Crystal, Symmetry, Case, Method, Mean density of states in a window of roughly ±0.2 eV centred on EF [states/eV per atom]
intermetallic Ir₅Al₆, #71, "(001)-oriented surface, 6.3 Å slab", r2SCAN+rVV10, 0.342